DFT results

compound, space group, system, theory, remark, change of the net moment by a vacancy [μB]
rooseveltite (bismuth orthoarsenate), -, neutral V_O, r2SCAN, -, 0.00
corundum-type chromium sesquioxide, -, neutral V_Cr, r2SCAN+U, -, 0.00
Zr₈ON₂, No. 12, neutral V_N, r2SCAN, -, 0.00
cubic scandium sesquioxide, -, neutral V_O, r2SCAN, -, 0.00
calcium tin telluride Ca₃SnTe₄, No. 123, neutral V_Sn, r2SCAN, -, 0.00
ordered ZnSe₀.₂S₀.₈, No. 82, neutral V_Zn, r2SCAN, -, 1.45
BN, F-43m, neutral N vacancy, r2SCAN, -, 1
barium neodymium selenide BaNd₄Se₆, No. 63, neutral V_Se, r2SCAN+rVV10, 4f moments left out, 0.00
lithium bismuth telluride Li₃BiTe₃, No. 148, neutral V_Te, r2SCAN+rVV10, -, 0.00
scandium zirconium nitride Sc₃Zr₂N₄, No. 166, neutral V_N, r2SCAN, -, 0.03
LaCuTeSe, No. 14, neutral V_Cu, r2SCAN+rVV10, -, 0.00
Zn2BeO3, Cmc21, neutral Zn vacancy, r2SCAN+rVV10, -, 2
Li2NiSiO4, Pmn21, neutral O vacancy, r2SCAN, -, 0.00
hafnium niobium carbide HfNbC₂, No. 160, neutral V_C, r2SCAN, -, 0.00
Sc6IrO12, R-3, neutral O vacancy, r2SCAN, -, 1.93
lanthanum silver oxide LaAgO₂, No. 166, neutral V_O, HSE06, -, 0.00